Simulation summary

compound  symmetry  method  magnetic moment [μ_B/atom]
Cu5NiZn4  P4/mmm, no. 123  r²SCAN  0.03